According to r²SCAN+rVV10, a Pca2_1 ZrO2 (011) slab in vacuum (8 cation layers) (polar c axis, 3 O replaced with F (2 F per O) on each face of a 38 Å² surface cell) (remark: not checked against measurements; the k-mesh can miss a band edge) has a depth of the bulk conduction band minimum below the vacuum level of the positive polar face of 4.60 eV and an electron affinity χ of the negatively poled surface, referenced to the bulk conduction band minimum of 4.96 eV. At the r²SCAN+rVV10 level, a free-standing (101) film of 4 cation layers cut from polar orthorhombic (Pca21) Hf0.5Zr0.5O2 (polar axis c, Hf and Zr in alternate planes, 1×2 cell, with 1 × (O²⁻ added on the positive face and O²⁻ taken off on the negative face) per 74 Å² cell) (remark: not checked against measurements; it may have no barrier to the lower form; only metastable; the k-mesh can miss a band edge) shows an electron affinity χ of the negatively poled surface, referenced to the bulk conduction band minimum of 2.42 eV.